First-principles data

CsCeS2 (cesium cerium sulfide) (space group R-3m), (10-17)-oriented surface by DFT-r2SCAN → E_surf 0.39 J m-2
spinel CdSc2Se4(111) surface by r2SCAN+rVV10 → E_surf 0.79 J m-2
ZrNb2Tc intermetallic (space group Immm), (114)-oriented surface by DFT-r2SCAN → E_surf 2.54 J m-2
PdSe (space group P42/m), (121) surface by r2SCAN+rVV10 → E_surf 0.93 J m-2
BaSr7Cr8O32 (barium strontium chromium oxide) (space group P1), (111)-oriented surface, no spin by DFT-r2SCAN → E_surf 0.36 J m-2
Ag3V4O12 (silver vanadium oxide) (space group P1), (012)-oriented surface by r2SCAN+U+rVV10 → E_surf 0.54 J m-2
PbSi3 (lead silicide) (space group P-4m2), (101)-oriented surface by r2SCAN+rVV10 → E_surf 0.79 J m-2
Nb6RhAu intermetallic (space group Pm-3), (321)-oriented surface by DFT-PBEsol → E_surf 2.64 J m-2
Mg2PtGe2 (magnesium platinum germanide) (space group C2/m), (001)-oriented surface by DFT-r2SCAN → E_surf 0.88 J m-2
Cu3O2 (copper oxide) (space group R-3m), (11-20)-oriented surface by DFT-r2SCAN → E_surf 0.33 J m-2
PrFeGe3 (praseodymium iron germanide) (space group I4mm), (213)-oriented surface by DFT-r2SCAN → E_surf 1.09 J m-2
Cs2SnTe4 (space group Pnma), (011) surface by r2SCAN+rVV10 (remark: perhaps lowered by a distortion) → E_surf 0.31 J m-2
ErFeRu intermetallic (space group Imma), (001)-oriented surface by r2SCAN+rVV10 → E_surf 2.20 J m-2
Hf3N2 (hafnium nitride) (space group Immm), (001)-oriented surface by DFT-r2SCAN → E_surf 1.72 J m-2
Sm3Au3Sb4 (samarium gold antimonide) (space group I-43d), (211)-oriented surface by r2SCAN+rVV10 → E_surf 1.18 J m-2
Ni5O8 (nickel oxide) (space group R-3m), (0001)-oriented surface by r2SCAN+U+rVV10 → E_surf 1.18 J m-2
Pd2AuHg intermetallic (space group Fm-3m), (111)-oriented surface by DFT-r2SCAN → E_surf 1.25 J m-2
KCuIn2Se4 (potassium copper indium selenide) (space group Cmcm), (001)-oriented surface by r2SCAN+rVV10 → E_surf 0.31 J m-2
MoPt2-type WPt2(001) surface by DFT-r2SCAN → E_surf 2.53 J m-2
TmNiC2 (space group Amm2), (211) surface, no spin by DFT-r2SCAN → E_surf 1.86 J m-2
CaMgS2 (calcium magnesium sulfide) (space group P3m1), (20-21)-oriented surface by DFT-r2SCAN → E_surf 0.63 J m-2
Mo6Fe7 intermetallic (space group R-3m), (10-11)-oriented surface by DFT-r2SCAN → E_surf 2.84 J m-2
AuBe (space group P213), (110) surface by DFT-r2SCAN → E_surf 1.33 J m-2
Y2GaSn intermetallic (space group P2_1/m), (012)-oriented surface by r2SCAN+rVV10 → E_surf 1.17 J m-2